formula; space group; theory; result
Co12In4C3; P4/mmm, tetragonal; DFT (r2SCAN); "nearest neighbours (Co–C) 1.87 Å; nearest neighbours (Co–Co) 2.60 Å; nearest neighbours (Co–In) 2.66 Å"
MgCl2·12H2O; P2_1/c, monoclinic; r²SCAN+rVV10; "nearest neighbours (O–H) 0.97 Å; nearest neighbours (Mg–O) 2.05 Å; nearest neighbours (H–Cl) 2.12 Å"
MoFeRh6; P4/mmm; DFT (r2SCAN); "nearest neighbours (Mo–Rh) 2.68 Å; nearest neighbours (Rh–Rh) 2.68 Å; nearest neighbours (Fe–Rh) 2.69 Å"
Ba3In8Bi3; Immm, orthorhombic; r²SCAN+rVV10; "nearest neighbours (In–In) 2.87 Å; nearest neighbours (In–Bi) 3.09 Å; nearest neighbours (Ba–Bi) 3.62 Å; nearest neighbours (Ba–In) 3.70 Å"